{"formula": "Y₂CBrCl", "sg": "Cm, no. 8", "case": "Cm ordered phase", "xc": "PET-OMAD-S+D3(BJ) (machine-learned potential)", "enthalpy of formation [eV/atom]": -1.6}